DFT results

formula & symmetry & case & functional & remark & quadrupole coupling eQVzz/h of ²⁷Al [MHz] & net spin on the atom (in its Voronoi cell) [electrons] \\
\hline
α-Al2O3 & R-3c & Si on Al's site next to Zr on Al's site, charge +1, spin 1/2, about C1 symmetry, nucleus: Al with 6 O at 1.83 to 2.03 Å, 3.53 Å from the atom with the most spin & DD-PBE0 on HSE06 geometries & this charge is never the stable one & -7.28 & 0.005 \\
wurtzite AlN & P63mc & Ga on Al's site next to a vacancy of N, charge -2, spin 1/2, about Cs symmetry, nucleus: Al with 3 N at 1.99 to 2.01 Å, with the most spin & r2SCAN on HSE06 geometries & - & 4.95 & 0.247 \\
ordered Hf0.5Zr0.5O2 & Pc & Y dopant on a Zr site complexed with an Al dopant on a Hf site (Y_Zr–Al_Hf), polar orthorhombic phase, Hf and Zr in alternate (001) planes, charge -1, spin 1/2, about C1 symmetry, nucleus: Al with 6 O at 1.91 to 2.02 Å, part of the defect, 1.93 Å from the atom with the most spin & PBEsol on HSE06 geometries & this charge is never the stable one & 3.34 & -0.007 \\